Simulation summary

When trigonal NbMnCl6 (P-31c) is calculated with derived from Berry phases for the Born charges (r2SCAN+U), the largest principal value of Z*(Nb) is 3.35 e.